crystal  symmetry  method  ΔEf [eV per atom]
tetragonal Cs2PuBr5Cl  I4mm, no. 107  r2SCAN+rVV10  -1.96
hexagonal UNiAl  P-62m, no. 189  r2SCAN  -0.37
monoclinic Y4SiAs2S  P2/m, no. 10  r2SCAN  -1.70
Cs3Tm3PaS8  R-3m  r2SCAN+rVV10  -2.13
orthorhombic Sc5Pd2  Cccm, no. 66  r2SCAN  -0.53
Ca2RhF8  C2/m  r2SCAN  -3.10
orthorhombic NiRuIr  Ama2, no. 40  r2SCAN  0.03
tetragonal SrPdAgGe2  I-4m2, no. 119  r2SCAN  -0.52
tetragonal Sc3NiZn2  P4/mmm, no. 123  r2SCAN  -0.42
CsRb2K2P4  C2/m  r2SCAN+rVV10  -0.54
orthorhombic PuBr3Cl  Imma, no. 74  r2SCAN+rVV10  -1.68
BaSiAs2  I-42d  r2SCAN+rVV10  -0.80
triclinic NaCrGe2Cl8  P-1, no. 2  r2SCAN+U+rVV10  -1.22
orthorhombic CePd3In2  Pnma, no. 62  r2SCAN  -0.77
tetragonal Hf6ZnAl  P4/mmm, no. 123  r2SCAN  -0.16
monoclinic KIrCl6  C2/c, no. 15  r2SCAN+rVV10  -1.04
Nb2Cu  Fmmm  r2SCAN  0.03
hexagonal Hf4ZnInN2  P-6m2, no. 187  r2SCAN  -1.09
orthorhombic NaUO2Br2  Amm2, no. 38  r2SCAN+U  -2.49
A15 Mo3Sn  -  r2SCAN  0.06
monoclinic C8H7O2RbTe  P2_1/c, no. 14  r2SCAN+rVV10  -0.26
orthorhombic Ir7Zn5B3  Pmma, no. 51  r2SCAN  -0.32
monoclinic BaAu2Sb2  P2_1/m, no. 11  r2SCAN+rVV10  -0.67
orthorhombic Y2CoGe6  Amm2, no. 38  r2SCAN  -0.47